First-principles data

V_O defect in the interface region of a-HfO2 on a-In3GaZn2O8, 0.5 Å into the amorphous In3GaZn2O8 from interface 2; TASK (remark: one site in one model; shallow levels aren't counted; the defect moves or rebonds away from this site; a lower structure may be missing); lowest-formation-energy charge state across the whole amorphous In3GaZn2O8 band gap: 2 e